Calculated properties

| Crystal | Case | Theory | Remark | Result |
|---|---|---|---|---|
| pristine rutile SnO₂(110) | etch step *SnCl2 + HCl(g) → *SnCl2-Cl + H (on 1 O) (HCl splitting its H-Cl bond; once the site has reacted with 2 HCl), simulation box with 1.29 nm² in-plane area | r²SCAN+rVV10 | sensitive to the slab's thickness | ZPE correction to E_ads (before reaction) 0.04 eV |
| (100) LiF | ligand transfer F* + SiHCl3 → Cl* + SiHFCl2, which hands Cl to a top Li atom (originally bonded to 5 F), periodic surface cell, 1.18 nm² in area | r²SCAN+rVV10 | - | zero-point energy correction to the pre-reaction adsorption energy 0.01 eV; reaction ZPE change, ΔZPE_rxn (separated products minus separated reactants) 0.01 eV |
| slab of Ge(110) whose top-layer atoms are each capped with one H | etch step (*Ge)(*GeH)GeBr2 + HBr(g) → (*Ge)GeBr3 + *GeH2 (HBr breaking the Ge-Ge chain bond; once the site has reacted with 1 HBr), simulation box with 1.36 nm² in-plane area | r²SCAN+rVV10 | - | ZPE correction to E_ads (before reaction) 0.03 eV |
| β-phase Si₃N₄ (0001) surface functionalized with NH₂ at 6.0 groups/nm² and NH at 6.0 groups/nm² | etch step (*N)2HfF2 + HCl(g) → (*N)HfClF2 + *NH (HCl breaking the Hf-N back bond; once the site has reacted with 1 HF; Hf in place of the reacting Si atom; the site also has a dative bond to *NH; the site also has a dative bond to *NH2), simulation box with 1.50 nm² in-plane area | r²SCAN+rVV10 | a proton is already shared or passed in the adsorbed state | ZPE correction to E_ads (before reaction) 0.16 eV |
| bare MgO(100) surface | reaction H2S → SH* + H* (dissociative adsorption), slab model with a 1.41 nm² lateral cell | r²SCAN+rVV10 | - | ΔZPE_ads before reaction 0.04 eV; difference in zero-point energy between the product and the separated reactants (product minus reactants) 0.10 eV |
| otherwise adsorbate-free InN(10-10) surface | reaction H2(g) + Cl* → H* + HCl(g) (exchange with a surface group; the molecule's H atom bonds to the surface group's Cl atom, and the rest of the molecule stays on the surface) at a surface In atom, with an H-terminated N neighbour, 1.61 nm² supercell | r²SCAN+rVV10 | - | ΔZPE_ads before reaction 0.10 eV; difference in zero-point energy between the separated products and the separated reactants (products minus reactants) 0.04 eV |
| otherwise clean InP(111)A-2×2 | reaction AsH3(g) + Cl* → AsH2* + HCl(g) (exchange with a surface group; the molecule's H atom bonds to the surface group's Cl atom, and the rest of the molecule stays on the surface) at a surface In atom, a neighbouring P bears H, 1.80 nm² cell | r²SCAN+rVV10 | - | ΔZPE_ads before reaction 0.05 eV; difference in zero-point energy between the separated products and the separated reactants (products minus reactants) -0.03 eV |
| non-crystalline InGaZnO₄ bearing 6.9 surface OH groups per nm² | reaction O-H* + GaCl3 → O-GaCl2* + HCl (first ligand exchange), simulation box cross-sectional area: 1.16 nm2 | r²SCAN+rVV10 | includes a rearrangement of the surface; one patch of a glass that a learned potential made | ZPE correction to E_ads (before reaction) 0.03 eV |
| Ir(111) with a quarter layer of O in fcc hollows (2×2) | reaction Ru(EtCp)2 → Ru(EtCp)* + EtCp* (dissociative adsorption), slab model with a 1.02 nm² lateral cell | r²SCAN+rVV10 | - | ΔZPE_ads before reaction -0.09 eV; difference in zero-point energy between the product and the separated reactants (product minus reactants) -0.06 eV |